Crystal	Space group	Case	Functional	Remark	Result
Zr3Ti3GaSb2	P-62m	-	rSCAN	doubtful: the cell isn't fully relaxed	DOS within ~0.4 eV of EF 0.516 states/eV per atom
Mg5MnS6	C2/m	neutral F interstitial, 36-atom cell, from the pure elements	r2SCAN meta-GGA	-	formation enthalpy -1.20 eV
YHfN2	R-3m	(11-20) surface plane, 6.5-Å-thick slab	r2SCAN meta-GGA	-	average nearest-neighbor distance 2.130 angstrom; distance between the top and bottom atomic planes of the slab 5.317 angstrom; shortest interatomic distance 2.049 angstrom
W2B3	Imm2	-	DFT-LDA	-	DOS within ~0.4 eV of EF 0.274 states/eV per atom
RuAl12	Im-3	(001) surface plane, 3.7-Å-thick slab	r²SCAN+rVV10	-	theoretical energy gap 0.00 eV
Zr4Au3In	P4/mmm	point defect V_Au^× (site 2 of 3), 32-atom simulation cell, with respect to the elemental phases	r²SCAN+SOC	-	formation enthalpy 2.74 eV
Ca2VN3	Cmc2_1	point defect Ta_V, 1 in every 6 substituted	DFT-LDA	doubtful: it includes the strain energy of another functional's geometry	substitution energy -0.52 eV
BaMgAuGa2	Imm2	-	DFT-LDA	doubtful: it includes the strain energy of another functional's geometry	heat of formation -0.54 eV per atom
Ti2Ga	Cmcm	(001) surface plane, 11.3-Å-thick slab	r2SCAN meta-GGA	-	DOS within ~0.2 eV of EF 1.225 states/eV per atom
Y5Cu4Al	P4/mmm	(110) surface plane, 7.3-Å-thick slab	r2SCAN meta-GGA	-	DOS within ~0.2 eV of EF 0.781 states/eV per atom
La2NiSn4	Amm2	(110) surface, 6.4 Å film	HSE12s	-	workfunction 3.79 eV
RaN2	C2/c	-	GGA-PBEsol	-	atomic volume 19.4 A^3/atom